{"compound": "MoF6 + CH3SH → Mo(CH3S)F5 + HF (gas-phase protonolysis)", "method": "transition-state theory with Eckart tunneling on ωB97M-V//ωB97X-D3(BJ)", "remark": "this method missed its lab check on rates", "high-pressure-limit log₁₀(reaction efficiency per collision) at 100 °C": -14.3, "high-pressure-limit log₁₀(reaction efficiency per collision) at 200 °C": -12.3, "high-pressure-limit log₁₀(reaction efficiency per collision) at 300 °C": -11.0, "high-pressure-limit log₁₀(reaction efficiency per collision) at 400 °C": -10.1}
{"compound": "hawleyite (cadmium monosulfide)", "system": "point defect Au(Cd)", "method": "HSE06", "ZPL position for electron capture by a center of charge 0 [eV]": 1.19, "Franck-Condon shift dFC for capture of an electron by a center of charge 0 [eV]": 0.43, "average phonon energy ⟨ħω⟩ for electron trapping at a defect of charge 0 [meV]": 25, "classical barrier for nonradiative electron capture in the 0 charge state [eV]": 0.35, "emission peak energy for radiative electron capture in charge state 0 [eV]": 0.77, "spectral width of the emission at T = 300 K (e⁻ capture, initial q = 0) [eV]": 0.36}
{"compound": "amorphous In-Ga oxide (In:Ga = 1:5)", "system": "hydroxyl's O at interstitial H (charge +1)", "method": "HSE06 on r2SCAN geometries", "remark": "such values missed their lab check; a learned potential made the glass; some sites include a lasting rearrangement of the glass", "average absolute ¹⁷O quadrupole coupling constant C_Q for the 9 sites where O is bonded to 1 In and 1 Ga [MHz]": 5.88, "average absolute ¹⁷O quadrupole coupling constant C_Q for the 4 sites where O is bonded to 1 In and 2 Ga [MHz]": 4.54}
{"compound": "cubic diamond (carbon)", "system": "point defect Ni(C), charge -1, spin 3/2, about Td symmetry, nucleus: Ni with 4 C at 1.77 Å, part of the defect and with the most spin", "method": "HSE06", "remark": "not checked against measurements", "nickel-61 quadrupolar coupling constant CQ [MHz]": 0.00}